Computed values

| formula | symmetry | theory | result |
|---|---|---|---|
| Ga4La3Mg4 | Immm | DFT (r2SCAN) | interband ε2 (0.5 eV) 33; interband ε2 (0.75 eV) 26; interband ε2 (1 eV) 31; interband ε2 (1.25 eV) 24; interband ε2 (1.5 eV) 28; interband ε2 (2 eV) 29 |
| Mo2PtRh6 | C2/m | DFT (r2SCAN) | interband ε2 (3 eV) 26; interband ε2 (5 eV) 5.7 |
| Hf2Mn3Ni | R-3m | DFT (r2SCAN) | interband ε2 (3 eV) 13; interband ε2 (5 eV) 8.2 |
| Ge2Pd8Se | C2/m | DFT (r2SCAN) | interband ε2 (0.5 eV) 78; interband ε2 (0.75 eV) 40; interband ε2 (1 eV) 26; interband ε2 (1.25 eV) 23; interband ε2 (1.5 eV) 22; interband ε2 (2 eV) 18 |